{"formula": "Mg4Au4GaSn3", "sg": "P-43m, no. 215", "xc": "r2SCAN+rVV10", "remark": "doubtful: it includes the strain energy of another functional's geometry", "E_form [eV atom⁻¹]": -0.46}